Simulation summary

Compound	System	Functional	Average length of the bonds undergoing the stretching vibration [Å]
α-cristobalite SiO2(101) slab bearing 4.9 single silanols (≡Si-OH) per square nanometer of surface	band of the antisymmetric Mo-Cl stretch of Cl bonded to Mo (one mode per cell) at the reacting site before the step O-MoCl4* + BEt3 → O-MoEtCl3* + BEt2Cl (earlier: MoCl5 binds at O-H and loses Cl as HCl), 1.6 nm² supercell	rev-vdW-DF2	2.254